Computed values

r²SCAN+rVV10 gives the cesium cerium titanium sulfide CsCeTiS4 [P21/m] a net magnetic moment of 0.14 μB/atom.
r²SCAN predicts that the Hf-Ru-Ga compound HfRuGa [P-62m] has a colour CIELAB (L*) of 76, a colour CIELAB (a*) of 3, a colour CIELAB (b*) of -1 and a colour CIELAB (C*) of 3.
r²SCAN predicts that BaSc2Si3O10 [P21/m] has a bulk over shear modulus of 2.02, a longitudinal sound speed of 7.04 km/s, a transverse sound speed of 3.84 km/s, a mean sound speed of 4.29 km/s, a Debye temperature of 551 K and a minimum lattice thermal conductivity of 1.5 W/(m K).
r²SCAN gives the Sr-Ca-Pd-Pt compound Sr2CaPdPt8 [R-3m] a resistivity times mean free path along worst axis of 29.8 ×10⁻¹⁶ Ω m².
r²SCAN predicts that ZrPd8Al2 [Immm] has a colour CIELAB (L*) of 78, a colour CIELAB (a*) of 3, a colour CIELAB (b*) of -3 and a colour CIELAB (C*) of 5.
r²SCAN+U gives CrV5(PO4)6 [P1] a mean Bader basin volume (Cr) of 7.6 Å³, a mean Bader basin volume (V) of 8.3 Å³, a mean Bader basin volume (P) of 2.8 Å³ and a mean Bader basin volume (O) of 14.8 Å³.
r²SCAN predicts that K4TlCl5 [Immm] has a r2SCAN gap without the coupling of 4.34 eV.
r²SCAN+rVV10 gives C12H9GdN2O8 [Cc] a net magnetic moment of 0.22 μB/atom.
r²SCAN predicts that the barium palladium germanide Ba2PdGe6 [P-3m1] has a mean Bader basin volume (Ba) of 27.1 Å³, a mean Bader basin volume (Pd) of 20.5 Å³ and a mean Bader basin volume (Ge) of 24.0 Å³.
HSE06 gives the cobalt hafnium nitride CoHf6N4 [Cmcm] a sizes of the largest moments within atomic spheres (Co) of 1.44 μB.
r²SCAN+rVV10 gives C6H2O2F4 [P21/c] an elastic constant (C11) of 37.9 GPa, an elastic constant (C12) of 15.2 GPa, an elastic constant (C13) of 25.8 GPa, an elastic constant (C22) of 19.9 GPa, an elastic constant (C23) of 15.9 GPa and an elastic constant (C33) of 27.5 GPa.
r²SCAN+rVV10 gives the potassium lead bromide KPb2Br5 [I4/mcm] a mean electron effective mass of 0.55 m_e.
r²SCAN+rVV10 shifted to the HSE06 gap gives Ba2MgHfSe5 [Cmc21] a refractive index at 589 nm (along a) of 2.94, a refractive index at 589 nm (along b) of 2.78 and a refractive index at 589 nm (along c) of 2.60.
r²SCAN gives Cs2RbFe(CN)6 [P21/c] a volume of 22.6 Å³/atom.
r²SCAN gives Ni4RuGa5 [P4/mmm] a shear modulus of 66.9 GPa, a Young's modulus of 179 GPa, a Poisson ratio of 0.34, a density of 9.26 g/cm³, a hydrostatic bulk modulus of 184 GPa and a universal anisotropy index of 1.2.
r²SCAN predicts that the Sc-Ag-Al compound Sc2AgAl [P4/mmm] has a mean Bader basin volume (Sc) of 12.4 Å³, a mean Bader basin volume (Ag) of 26.6 Å³ and a mean Bader basin volume (Al) of 27.4 Å³.